DFT results

Task: estimate the TM result for HfVS3Te (P3m1) (-3% biaxial strain in the (0001) plane).
Answer: density of states within about 0.2 eV of the Fermi level 0.456 states/eV per atom, spin polarisation near the Fermi level 66.70 % and largest spin moment on one atom 1.251 μB

Q: What does r²SCAN+D3(BJ) give for MgAgPt3Si (R3m)?
A: The density of states within about 0.2 eV of the Fermi level is 0.279 states/eV per atom.